Bi4SeTe5 in R-3m, +0.8% uniaxial strain along [1-100] / GFN1-xTB (tight binding) (remark: without LO-TO splitting) / ω$_{max}$(Γ): 212 cm^-1
monoclinic molybdenum diarsenide (MoAs$_2$) in C2/m, [001], [010] shear strain component = +2.25% / PET-MAD-S 1.6 (machine-learned potential) / E$_{strain}$: 2.289 meV per atom / shear stress τ: 1.855 GPa